First-principles data

formula & space group & functional & refractive index for 589 nm light polarised parallel to the a-axis & b-axis refractive index at 589 nm & c-axis refractive index at 589 nm \\
\hline
orthorhombic Cd$_2$GeP$_4$ & #62 & r2SCAN shifted to the HSE06 gap & 3.81 & 3.28 & 3.87 \\